First-principles data

LiBa₂CuSb₂ in P-6m2, no. 187
functional: PBEsol
lowest optical phonon at the zone centre (negative if imaginary): 67.49 cm⁻¹